Calculated properties

When Mg₃P₂(110)/cubic CdSe(110) is calculated with r2SCAN+rVV10, the ideal work of separation is 1.32 J m-2, the shortest interatomic distance across the interface is 2.50 Å and the interface dipole barrier is -0.565 eV.
When KTaO₃(110)/Li₂S(110) is calculated with r2SCAN+rVV10, the ideal work of separation is 1.07 J m-2, the shortest interatomic distance across the interface is 2.02 Å and the interface dipole barrier is -1.45 eV.
When LiPb(11-20)/LiBr(100), lattice match 2 is calculated with r2SCAN+rVV10 (remark: this method failed a lab check: work of separation), the ideal work of separation is 0.234 J m-2.
We ran r2SCAN+rVV10 on Ir(001) in contact with Ti-terminated PbTiO₃(100) (remark: this method failed a lab check: a work of adhesion's change between two substrates) and found that its ideal work of separation is 1.84 J m-2, its work of adhesion (lesser of the work of separation and twice the metal surface energy) is 1.84 J m-2 and its contact angle θ is 119 deg.
We ran r2SCAN+rVV10 on Ag(100)/monoclinic Al₂O₃(100) (remark: this method failed a lab check: work of separation) and found that its ideal work of separation is 0.627 J m-2.
We ran r2SCAN+rVV10 on GaS(0001)/rhombohedral MoS₂(0001) and found that its ideal work of separation is 0.253 J m-2, its shortest interatomic distance across the interface is 3.47 Å and its interface dipole barrier is -0.0698 eV.
We ran r2SCAN+rVV10 on TaAs(001)/tetragonal HfO₂(001) (remark: this method failed a lab check: work of separation) and found that its ideal work of separation is 0.519 J m-2.
When Fm-3m LiF(100) on Fm-3m HoN(100) is calculated with r2SCAN+rVV10, the ideal work of separation is 0.479 J m-2, the shortest interatomic distance across the interface is 2.12 Å and the interface dipole barrier is -0.844 eV.
When Fm-3m NaF(100) on Pnma SrZnO2(101) is calculated with r2SCAN+rVV10, the ideal work of separation is 0.926 J m-2, the shortest interatomic distance across the interface is 2.01 Å and the interface dipole barrier is -0.112 eV.
When CdTe(110)/CuInTe₂(110) is calculated with r2SCAN+rVV10, the ideal work of separation is 0.826 J m-2, the shortest interatomic distance across the interface is 2.56 Å and the interface dipole barrier is -0.0727 eV.
When Ta(110) in contact with La₂O₃(0001) is calculated with r2SCAN+rVV10 (remark: this method failed a lab check: a work of adhesion's change between two substrates), the ideal work of separation is 1.65 J m-2, the work of adhesion (lesser of the work of separation and twice the metal surface energy) is 1.65 J m-2 and the contact angle θ is 115 deg.
We ran r2SCAN+rVV10 on GaAs(110)/AlGaAs₂(100) [zincblende (110)] and found that its ideal work of separation is 1.86 J m-2, its shortest interatomic distance across the interface is 2.45 Å and its interface dipole barrier is 0.0539 eV.
When Pt(100)/Y₂BiO₂(001), lattice match 2 is calculated with r2SCAN+rVV10, the ideal work of separation is 4.31 J m-2, the shortest interatomic distance across the interface is 3.08 Å and the contact potential difference Φ(film) − Φ(substrate) is 1.77 eV.
When Im-3m Ta(100) on Pnma NiSi(011) is calculated with r2SCAN+rVV10, the ideal work of separation is 4.53 J m-2, the shortest interatomic distance across the interface is 2.49 Å and the contact potential difference Φ(film) − Φ(substrate) is -0.895 eV.
We ran r2SCAN+rVV10 on GaSb(110)/KMnF₃(110), lattice match 2 and found that its ideal work of separation is 0.700 J m-2, its shortest interatomic distance across the interface is 2.04 Å and its interface dipole barrier is 0.834 eV.
We ran r2SCAN+rVV10 on Rh(001) in contact with CaTiO₃(100) (remark: this method failed a lab check: a work of adhesion's change between two substrates) and found that its ideal work of separation is 1.43 J m-2, its work of adhesion (lesser of the work of separation and twice the metal surface energy) is 1.43 J m-2 and its contact angle θ is 122 deg.
When P63/mmc MoTe2(0001) on P63/m Ba4Ta2O9(0001) is calculated with r2SCAN+rVV10, the ideal work of separation is 0.224 J m-2, the shortest interatomic distance across the interface is 3.65 Å and the interface dipole barrier is 0.662 eV.
We ran r2SCAN+rVV10 on NdTe(100)/AlGaN₂(010) [wurtzite (10-10)] (remark: this method failed a lab check: work of separation) and found that its ideal work of separation is 1.35 J m-2.
When MgO(100)/BaO₂(001) is calculated with r2SCAN+rVV10, the ideal work of separation is 0.472 J m-2, the shortest interatomic distance across the interface is 2.44 Å and the interface dipole barrier is 0.201 eV.
We ran r2SCAN+rVV10 on V₂B₃(010)/AlN(10-10) (remark: this method failed a lab check: work of separation) and found that its ideal work of separation is 2.79 J m-2.
When Nb₅Si₃(101)/AlN(11-20) is calculated with r2SCAN+rVV10 (remark: this method failed a lab check: work of separation), the ideal work of separation is 2.61 J m-2.
When BaSe(100)/GeS(001) is calculated with r2SCAN+rVV10, the ideal work of separation is 0.305 J m-2, the shortest interatomic distance across the interface is 2.59 Å and the interface dipole barrier is -0.770 eV.
When R-3m BaNiF6(11-20) on C2/c SrSiO3(10-1) is calculated with r2SCAN+rVV10, the ideal work of separation is 0.622 J m-2, the shortest interatomic distance across the interface is 2.49 Å and the interface dipole barrier is 0.260 eV.
When Sr₃SnO(110)/TiW(110) [bcc (110)] is calculated with r2SCAN+rVV10, the ideal work of separation is 1.26 J m-2, the shortest interatomic distance across the interface is 2.80 Å and the contact potential difference Φ(film) − Φ(substrate) is -2.78 eV.